[DFT (r2SCAN)] MnRbKF₅ (space group Pmmm) (remark: doubtful: the cell and its end members may not have kept one structure): mixing energy relative to Rb₂MnF₅ and K₂MnF₅ in the P4/mmm structure = -0.094 meV atom⁻¹